Zr2CN (Pm) by LDA -> N(E) within ~0.4 eV of EF 0.359 states/eV per atom
MnCoPtPd (No. 25), uniaxial strain ε = -1% along [100] by GGA-PBE -> N(E) within ~0.4 eV of EF 1.036 states/eV per atom, largest single-site spin moment (m_max) 3.600 Bohr magnetons, E(ε) − E(0) 1.112 meV atom⁻¹, longitudinal stress in uniaxial tension (+) or compression (−) -2.417 GPa
ScNi6AsP3 (No. 187), +2.4% [0001] uniaxial strain, lateral dimensions fixed by WC -> N(E) within ~0.4 eV of EF 0.556 states/eV per atom, E(ε) − E(0) 6.047 meV atom⁻¹, longitudinal stress in uniaxial tension (+) or compression (−) 6.396 GPa
copper gallium sulfide (No. 31) by GGA-PBEsol -> N(E) within ~0.4 eV of EF 0.326 states/eV per atom, highest Γ-point phonon frequency of the simulation cell 295.1 cm^-1
Pt8GeSi7 (No. 8) by GGA-PBE -> N(E) within ~0.4 eV of EF 0.257 states/eV per atom
CrVTe4 (No. 74), at 2 gigapascals by AM05 -> N(E) within ~0.4 eV of EF 0.714 states/eV per atom, spin polarization P close to the Fermi level 54.56 %, largest single-site spin moment (m_max) 3.006 Bohr magnetons
CoRu3Si8 (No. 221) by WC -> N(E) within ~0.4 eV of EF 0.512 states/eV per atom
Nb4V2C3N3 (No. 156), biaxially strained by +3% in the (11-20) plane, cell otherwise fixed by r²SCAN+rVV10+SOC -> N(E) within ~0.4 eV of EF 0.514 states/eV per atom
Co4Cu3Al7 (No. 156), uniaxial strain ε = +1.6% along [11-20] by r²SCAN -> N(E) within ~0.4 eV of EF 0.434 states/eV per atom, spin polarization P close to the Fermi level -29.05 %, largest single-site spin moment (m_max) 1.536 Bohr magnetons
Ti2NbAlC2 (No. 156), at 9 gigapascals by r²SCAN -> N(E) within ~0.4 eV of EF 0.295 states/eV per atom
NbMo7N8 (No. 156), uniaxial strain ε = -2% along [0001] by GGA-PBEsol -> N(E) within ~0.4 eV of EF 0.420 states/eV per atom, E(ε) − E(0) 8.069 meV atom⁻¹, longitudinal stress in uniaxial tension (+) or compression (−) -12.90 GPa
CrVO4-type PVO4 (Cmcm), no spin by r²SCAN -> N(E) within ~0.4 eV of EF 0.699 states/eV per atom, ΔE with respect to the FM-initialized state 1175 meV per V atom